Crystal & System & Functional & Remark & Result \\
\hline
reaction [Ru(SO$_4$)(H$_2$O)$_5$]⁺(aq) ⇌ [Ru(SO$_4$)(OH)(H$_2$O)$_4$](aq) + H⁺(aq) & ligand, in any protonation state: sulfate & LC-ωPBE-D3(BJ)/SMD//B3LYP-D4 with no outer waters and a literature proton hydration energy & the same calculation in ωB97M-V/SMD missed its lab check; the method's mean absolute error on like measurements is 4.1 log units & pKa (25 °C) 1.4 \\
deprotonation of [Ce(C$_6$H$_5$O$_2$)(H$_2$O)$_7$]²⁺ in water to give [Ce(C$_6$H$_4$O$_2$)(H$_2$O)$_7$]⁺ and H⁺ & ligand, in any protonation state: catecholate & ωB97M-V/C-PCM//B3LYP-D4 with no outer waters and a literature proton hydration energy & the same calculation in ωB97M-V/SMD missed its lab check & pKa (25 °C) 3.0 \\
the aqueous equilibrium [Ce(SO4)2(H2O)5] ⇌ [Ce(SO4)2(OH)(H2O)3]⁻ + H2O + H⁺ & ligand, in any protonation state: sulfate & ωB97M-V/C-PCM//B3LYP-D4 with no outer waters and a literature proton hydration energy & the same calculation in ωB97M-V/SMD missed its lab check & pKa (25 °C) -5.7 \\
the aqueous equilibrium [WO2(C4H4O6)(OH)]⁻ + H2O ⇌ [WO2(C4H3O6)(OH)(H2O)]²⁻ + H⁺ & ligand, in any protonation state: L-tartrate & ωB97M-V/SMD//B3LYP-D4 with 12 explicit outer waters & this method missed its lab check; the method's mean absolute error on like measurements is 1.6 log units & pKa (25 °C) 3.1; standard free energy of reaction (ΔG°_r, 25 °C) 17.9 kJ mol⁻¹ \\
reversible dissociation of CH$_4$O$_3$S(aq) to CH$_3$O$_3$S⁻(aq) and H⁺(aq) & ligand, in any protonation state: methanesulfonate & r2SCAN-D4/SMD//B3LYP-D4 with no outer waters and a literature proton hydration energy & the same calculation in ωB97M-V/SMD missed its lab check; the method's mean absolute error on like measurements is 3.4 log units & pKa (25 °C) -4.4 \\
protolytic equilibrium [MoO$_2$(C$_2$O$_4$)(H$_2$O)$_2$] ⇌ [MoO$_2$(C$_2$O$_4$)(OH)(H$_2$O)]⁻ + H⁺ in aqueous medium & ligand, in any protonation state: oxalate & PBE0-D3(BJ)/SMD//B3LYP-D4 with no outer waters and a literature proton hydration energy & the same calculation in ωB97M-V/SMD missed its lab check; the method's mean absolute error on like measurements is 4.1 log units & pKa (25 °C) -6.3 \\
the aqueous equilibrium [Rh(OH)2(H2O)4]⁺ ⇌ [Rh(OH)3(H2O)3] + H⁺ & - & r2SCAN-D4/SMD//B3LYP-D4 with no outer waters and a literature proton hydration energy & the same calculation in ωB97M-V/SMD missed its lab check; the method's mean absolute error on like measurements is 4.0 log units & pKa (25 °C) 5.5 \\
deprotonation of [Ru(C$_2$H$_3$O$_2$)(H$_2$O)$_5$]²⁺ in water to give [Ru(C$_2$H$_3$O$_2$)(OH)(H$_2$O)$_4$]⁺ and H⁺ & ligand, in any protonation state: acetate & ωB97M-V/SMD//B3LYP-D4 with 12 explicit outer waters & this method missed its lab check; the method's mean absolute error on like measurements is 1.6 log units; a structure keeps a stray imaginary mode & pKa (25 °C) 2.7; standard free energy of reaction (ΔG°_r, 25 °C) 15.2 kJ mol⁻¹ \\